Simulation summary

| compound | space group | system | theory | theoretical E_gap [eV] | experiment |
|---|---|---|---|---|---|
| zinc-blende CdTe | No. 216 | uniaxial strain ε = -1.2% along [110] | revPBE | 0.74 | unstrained CdTe (zinc blende, F-43m): band gap 1.5 eV |